Calculated properties

CoNiN [P4/mmm, #123], (100)-oriented surface by r2SCAN => surface energy γ 1.46 J/m²
GaTe [R-3m, #166], (0001)-oriented surface by r2SCAN+rVV10 => surface energy γ 0.13 J/m²